First-principles data

Compound, Symmetry, Case, Method, Remark, Result, lab value
ScSbF8, C2/m, -, r²SCAN, -, density 3.06 g/cm³; energy above competing phases -11 meV/atom; cohesive energy 4.48 eV/atom, -
rhombohedral AsTe₃, R-3, -, r2SCAN+rVV10, -, volume 28.8 Å³/atom, -
MgInO2, R-3m, (10-11) surface, r2SCAN+U, perhaps lowered by a distortion, surface energy 0.10 J/m2, -
cubic In₃AlP₄, P-43m, -, r2SCAN+rVV10, -, net moment 0.00 μB/atom, -
tetragonal CsAg₂Se₂, I4/mmm, -, r²SCAN, -, energy of formation -0.56 eV/atom, -
tetragonal Ca₃Al₂O₆, I4/mmm, -, HSE06, -, computed band gap 4.21 eV, -
hexagonal K₇AsTeS, P6₃mc, (10-10) facet, r²SCAN, "on (10−10), N next to K, H to As", energy of NH3's fragments side by side in r2SCAN -0.57 eV, -
tetragonal SrBi₂O₄, I4/mmm, -, r2SCANh, -, net moment 0.00 μB/atom, -
Ti2IrPtGe2, P-4m2, -, r²SCAN, -, density 9.97 g/cm³; energy above competing phases 17 meV/atom; cohesive energy 5.83 eV/atom; states at Fermi level 0.94 per eV per atom, -
LiCaLu31O46, P1, -, HSE06, -, computed band gap 2.10 eV, -
rhombohedral Ni₅Ta₃O₁₂, R-3, -, r2SCAN+U, -, computed band gap 0.28 eV, -
MgZn2Te3, Cc, (010) surface, r²SCAN, -, surface energy 0.33 J/m2, -
La4O4SeS2, Amm2, "(101) surface, another cut", r²SCAN, -, surface energy 0.77 J/m2, -
trigonal GaSi₁₈As₆, P-31m, -, r²SCAN, -, bulk modulus 45 GPa, -
MnGa2O4, P4122, -, r2SCAN+U, -, net moment 0.00 μB/atom, -
orthorhombic Mg₆Rh₅Au, Cmmm, (010) facet, RPBE, -, adsorption energy of Cl by RPBE -1.50 eV, -
Pd2Cu10AgAu11, P4/mmm, (001) surface, RPBE, "on the AgAu3 side of (001), next to Ag and Au", barrier to splitting gaseous O2 in RPBE 1.49 eV; transition-state energy for splitting O2 in RPBE 1.49 eV; energy of O2's fragments side by side in RPBE 1.35 eV, -
MnPd8Cu2, C2/m, -, r²SCAN, -, bulk modulus 172 GPa, -
HfNi8InGa6, Pm-3m, -, r2SCAN+rVV10, -, density 9.62 g/cm³; energy above competing phases 97 meV/atom; cohesive energy 4.52 eV/atom; states at Fermi level 0.42 per eV per atom, -
cubic Nd₃Au₃Sb₄, I-43d, -, r²SCAN, -, shear modulus 42 GPa; Young's modulus 108 GPa, -
GdY2Sc3O6(O2)3, P1, -, HSE06, -, computed least direct gap 5.56 eV, -
monoclinic CoHf₂₉N₄₀, C2/m, -, r²SCAN, -, volume 13.0 Å³/atom, -
monoclinic La₄Y₂O₉, C2/m, -, r²SCAN, -, volume 15.5 Å³/atom, -
trigonal Ba₂NiTiO₆, P-3m1, -, r2SCAN+U, -, shear modulus 35 GPa; Young's modulus 94 GPa, -
InSe, Pnnm, -, HSE06 with spin-orbit coupling, -, computed band gap 1.57 eV, "InSe (ε and β): band gap 1.25 eV (298 K, direct, approximate)"
rhombohedral Na₉Ir₈O₂₄, R-3, (0001) facet, RPBE, relaxed again to a volume 9% larger than its try's, adsorption energy of O by RPBE 3.07 eV; adsorption energy of OOH by RPBE 4.30 eV; adsorption energy of O less that of OOH by RPBE -1.23 eV, -
CuPb2Bi2, P4bm, (111) surface, r²SCAN, -, surface energy 0.34 J/m2, -
orthorhombic InAsO₄, Cmcm, -, r2SCAN+rVV10, -, "electrons' distance to the next band at their edge 3.31 eV; holes' least distance to the next band, among the states near their edge 0.24 eV; hole mass in the lightest direction 0.94 mₑ; hole mass in the heaviest direction 5.04 mₑ; distance from the holes' edge to the other spin's 0.00 eV; holes' distance to the next band at their edge 0.47 eV", -
tetragonal AlGeSbO₆, P4₂nm, -, G0W0 with spin-orbit coupling, -, computed band gap 4.79 eV, -
spinel ZnGa2O4, Fd-3m, -, r²SCAN, -, bulk modulus 197 GPa, bulk modulus 233 GPa (spinel)
CaY2C, R-3m, -, r²SCAN, -, volume 27.6 Å³/atom, -
cubic CaPb₃, Pm-3m, -, r²SCAN, -, density 9.26 g/cm³; energy above competing phases -49 meV/atom; cohesive energy 3.04 eV/atom; states at Fermi level 0.26 per eV per atom, -